| Formula | Space group | System | Method | Remark | Result |
|---|---|---|---|---|---|
| TiAgAu2P5 | C2/m | - | r²SCAN+rVV10 | - | calculated density 7.60 g/cm³; energy relative to competing phases 89 meV per atom; E_coh 4.01 eV per atom; density of states at the Fermi level 0.16 per eV per atom |
| Cu7O3 | Pmmm | - | r2SCAN | - | maximum local magnetic moment 0.58 Bohr magnetons; net magnetization 0.00 T; magnitude of the spin polarisation P at the Fermi energy 0.00 %; energy of the lowest non-ferromagnetic order relative to the ferromagnetic state -38 meV per magnetic atom |
| Hf5Ti2B2 | Pmmn | - | r2SCAN | - | volume per atom 17.2 Å^3/atom |
| BiBeRuO5 | P-1 | - | r2SCAN | - | calculated density 7.30 g/cm³; energy relative to competing phases 48 meV per atom; E_coh 4.92 eV per atom |
| Zr3Nb2Ge3 | P63/mcm | - | r²SCAN, from the Fermi surface | - | ⟨ω_p⟩ 2.56 eV |
| Ni2Au2Se5 | P21/c | - | r²SCAN+rVV10 | the magnetic order is undecided | maximum local magnetic moment 0.71 Bohr magnetons; net magnetization 0.02 T; magnitude of the spin polarisation P at the Fermi energy 30 % |
| half-Heusler ZrCoAs | - | - | the relaxation of a second structure type (r²SCAN) | - | calculated KS band gap (ZrBeSi prototype structure) 0.00 eV |
| Ni2CoMoO6 | R3 | - | r²SCAN+U | - | calculated density 5.91 g/cm³; energy relative to competing phases 75 meV per atom |
| FeNiSi | Pnma | j: 0.4, double counting: fixed, bands: r2scan, kelvin: 600 | r²SCAN+DMFT at 600 K with J = 0.4 eV and a fixed double counting, paramagnetic | - | DMFT gap in the paramagnetic phase 0.0 eV; DMFT mass enhancement 1/Z 1.46 |
| Nb2WO8 | Cm | reaction: anode_Li | the RPA on a reaction (on r²SCAN's orbitals, with some energies from r²SCAN) | from its rivals | RPA average voltage vs. Li down to 0.05 V 1.34 V |
| Hf4Pd | I4/mmm | - | PBEsol | - | calculated band gap 0.00 eV |
| W26S53 | P1 | - | r²SCAN+D4 | - | formation energy from the elements -0.88 eV per atom |
| RbBaBi2MnFe3O10 | Pmm2 | - | r2SCAN | - | maximum local magnetic moment 3.67 Bohr magnetons; net magnetization 0.00 T; energy of the lowest non-ferromagnetic order relative to the ferromagnetic state -288.6 meV per magnetic atom |
| NaAgNi3O8 | R-3m | - | r²SCAN+U | - | shear modulus μ 37 GPa; Young's modulus (Y) 93 GPa |
| YCu3O6 | C2/m | - | r2SCAN | - | calculated density 4.85 g/cm³; energy relative to competing phases 142 meV per atom; E_coh 4.64 eV per atom |
| TcCCl7 | P-1 | - | r²SCAN+rVV10 | - | maximum local magnetic moment 1.63 Bohr magnetons; net magnetization 0.11 T; magnitude of the spin polarisation P at the Fermi energy 100 %; energy of the lowest non-ferromagnetic order relative to the ferromagnetic state 16 meV per magnetic atom |